{"formula": "Ga2O3", "sg": "C2/m", "case": "F migration by the vacancy mechanism, β-phase, on O's site, paired with a vacancy of O, charge +3", "xc": "r2SCAN meta-GGA", "remark": "The guest and the vacancy have formal charges of one sign, so they may repel, and be kept together only by the definition", "migration barrier along [0 1 0] [eV]": 1.29, "energy of the highest saddle point for an impurity jump [eV]": 1.29, "two-dimensional migration barrier ΔEm in the (1 0 0) plane (upper limit) [eV]": 1.76, "activation barrier for 3D migration (upper bound) [eV]": 3.16}